At the TASK level, V_N near the h-BN/1L-WSe$_{2}$ interface (5.1 Å into the h-BN from interface 1, at a site bonded to 3 B) (remark: one site in one model; one charge is only metastable; includes a wider rearrangement of the stack; the same calculation in HSE06 missed its lab check) shows a defect level (+1/0) above the valence band edge of monolayer WSe$_{2}$ of 1.72 eV.

At the PBEsol on rescaled r2SCAN geometries level, the complex of substitutional Pt_Ni with off-centre C_Ni in NiSi (nickel monosilicide) (Pnma) (MnP-type structure, 96-site supercell, pair separation 3.28 Å, ideal site separation 2.65 Å, 1 shared host neighbour(s), C coordinated by 4 Si and 1 Ni) (remark: not checked against measurements; may include binding to the vacancy beside C; the interaction reaches far, so further shells and periodic images may matter) shows an E$_{bind}$ (> 0 attractive, < 0 repulsive) of 0.254 eV.

According to HSE06 (relaxed in HSE06), Cl on O's site in amorphous Ga-Zn oxide (Ga:Zn = 2:1) (mean over sites, Fermi level at the conduction band minimum, against ½Cl2 and ½O2) (remark: a learned potential made the glass; not checked against measurements) has a formation energy in charge state +1 of 2.61 eV.

According to r²SCAN, substitutional Cl on the O site in amorphous Ga-Zn-O (Ga:Zn = 5:1) (site-averaged, E$_{F}$ at the CBM, relative to ½Cl$_{2}$ and ½O$_{2}$) (remark: a learned potential made the glass; not checked against measurements) has a formation energy in charge state +1 of 2.84 eV and a formation energy in charge state -1 of 3.28 eV.

At the r²SCAN level, Ag migration by the interstitial mechanism in rutile SnO2 (P42/mnm) (path: the lowest for long-range travel along one line, charge +1) (remark: not checked against measurements) shows a lowest principal value of the elastic dipole difference, saddle point minus orientation-averaged ground state (positive = expansive) of -0.1 eV, an intermediate principal component of the activation elastic dipole, saddle point minus orientation-averaged ground state (positive if it expands the crystal) of 0.9 eV and a largest principal value of the saddle-point elastic dipole tensor relative to the orientationally averaged ground-state dipole tensor (positive for lattice expansion) of 3.6 eV.

At the DD-RSH-CAM level, H at an interstitial site (H$_{i}$) in 2H-molybdenum(IV) telluride (remark: this method missed its lab check on levels) shows an emission bandwidth at 300 K for hole capture by a center of charge 0 of 0.33 eV.

According to HISS, F on O's site in amorphous In-Ga oxide (In:Ga = 3:1) (at an O site originally bonded to Ga at 1.82 Å, In at 2.23 Å, In at 2.24 Å) (remark: a learned potential made the glass; not checked against measurements; one site in one model) has a Fermi level, counted upwards from the conduction band minimum, at which the ion takes two electrons and parts into a neutral O vacancy and a distant ion (charge +1) of 0.69 eV.

At the DD-r2SCAN level, N-site Cl (Cl$_{N}$) in 2H-aluminium nitride (M$_{tot}$ = 0 μ_B at q = 0, M$_{tot}$ = 1 μ_B at q = -1) shows an E(0/1−) - E$_{VBM}$ of 5.84 eV and an E$_{CBM}$ - E(0/1−) of 0.81 eV.